Calculated properties

MgLuPd4In2 (R-3m) (+0.75% axial strain in the [0001] direction) was studied in v2-sregTM, where its calculated bandgap equals 0.00 eV.

Within PBEsol, AlAu7 (P2/m) is found to have a N(E) within ~0.2 eV of EF of 0.341 states/eV per atom.

C6H5BrN2 (P-1) was studied in LDA (remark: doubtful), where its harmonic average of the effective mass of holes over crystal directions equals 3.711 m₀.

Within PBEsol, BaCo2F6 (P-31m) is found to have a maximum site-projected spin moment of 2.621 μB.

Within HSE06+D3(BJ), C6H7N3O3 (P21/c) (+0.8% biaxial strain in the (001) plane) is found to have a calculated minimum vertical band gap of 4.196 eV.

Within PBE0, ordered NaIn0.5Ga0.5Te2 (Amm2) is found to have a calculated bandgap of 1.88 eV.

Within MACE-MPA-0 (machine-learned potential), AuAlGeSe4 (I-4) is found to have a V/N of 25.7 Å³/atom.

BeHgGe2P4 (I-4) was studied in r²SCAN, where its crystallographic density Dx equals 5.016 g/cm^3, its average nearest-neighbor distance equals 2.281 angstrom, its cell parameter a equals 5.434 angstrom, its c lattice constant equals 10.74 angstrom and its average Hg-site bond length (4 nearest neighbors) equals 2.499 angstrom.